* Pb₃S₂Se [P3̄m1, No. 164]: r²SCAN (remark: doubtful) directional harmonic mean hole mass ⟨1/mh*⟩⁻¹ 0.130 m0
* BaSrHfNbO₆ [F4̄3m, No. 216]: r²SCAN E_form -3.4 eV atom⁻¹